Simulation summary

La5Ta2O12 (C2/m) / MACE-MPA-0 (machine-learned potential) / elastic Debye temperature 348.1 K
AuK5P2 (#166), (11-20) face, 5.6 Å thick / DFT (r2SCAN) (remark: doubtful: it includes the strain energy of another functional's geometry) / surface energy 0.3 J/m2
CuCo4Se8 (#216), (001) face, 4.9 Å thick / r2SCAN+rVV10 / theoretical band gap 0.0 eV
Hf3Ge2 (#127), (101) face, 6.5 Å thick / DFT (r2SCAN) / density of states within about 0.2 eV of the Fermi level 0.856 states/eV per atom
RhTa (#51), (001) face, 9.6 Å thick / DFT (PBEsol) / surface energy 2.6 J/m2
WTiB2 (#38) / DFT (PBEsol) / density of states within about 0.4 eV of the Fermi level 0.223 states/eV per atom
GdAg2 (I4/mmm) / DFT (PBEsol) / lattice constant a 3.688 Å / lattice constant c 9.253 Å; vs lab value: a = 3.728, c = 9.296 Å (MoSi2 type, X-ray diffraction)
Cd5OS4 (#119) / DFT (PBEsol) / lowest optical phonon at the zone centre (negative if imaginary) 37.27 cm⁻¹
Pt3RhCa2 (#166), neutral H interstitial defect, 24-site supercell / hybrid DFT (HSE06) / density of states within about 0.4 eV of the Fermi level 0.419 states/eV per atom
UO2Br (#63) / rev-vdW-DF2+U / largest spin moment on one atom 1.078 μB
MgSe2 (#166), neutral antisite Mg on the Se sublattice, supercell of 24 atoms, under selenium-rich conditions / PBEsol+D3 (remark: doubtful: it includes the strain energy of another functional's geometry) / defect formation energy 3.5 eV
NbVMo3 (Cmcm), (001) surface, 4.4 Å film / DFT (PBEsol) / theoretical band gap 0.0 eV
ZnGaInO4 (#160), Pb atom occupying an In lattice site, 1 out of 4 / hybrid DFT (HSE06) / theoretical gap between filled and empty levels 0.000 eV
InScSe2 (#166), (11-20) face, 7.7 Å thick / DFT (r2SCAN) / theoretical band gap 1.2 eV
Hg2CdS2Se (#36), (010) face, 3.6 Å thick / hybrid DFT (HSE06) / surface energy 0.2 J/m2
SnPbSSe (#160), (11-20) face, 10.5 Å thick / hybrid DFT (HSE06) / mean distance to the nearest neighbour 2.678 Å / distance between the film's outermost nuclei 8.430 Å / shortest distance between two atoms 2.445 Å
CuIrCa4 (#15) / DFT (PBEsol) / bulk modulus 34 GPa
TiV3C2Ge2 (P3m1), neutral V vacancy (site 3 of 3), 32-atom cell / DFT (r2SCAN) / density of states within about 0.4 eV of the Fermi level 0.524 states/eV per atom
BiCuO3 (#62), (100) face, 6.6 Å thick / DFT (PBEsol) / mean distance to the nearest neighbour 1.919 Å / distance between the film's outermost nuclei 4.888 Å / shortest distance between two atoms 1.815 Å
CdTlRbSe2 (#12) / DFT (PBEsol) / transverse speed of sound in a polycrystal 1.116 km/s / elastic Debye temperature 115.6 K
Zn3SiGe2P6 (#5) / DFT (PBEsol) / volume 19 Å³/atom
Cu6CdMg3Si2 (#156) / DFT (r2SCAN) / energy of formation -0.2 eV/atom
InN, neutral vacancy on the In sublattice, 36-site supercell / r2SCAN+rVV10 / net spin moment of the cell 3.074 μB / largest spin moment on one atom 0.538 μB
InClBr2 (#5), 2D slab, layer count 2 / r2SCAN+D3(BJ) / theoretical band gap 3.6 eV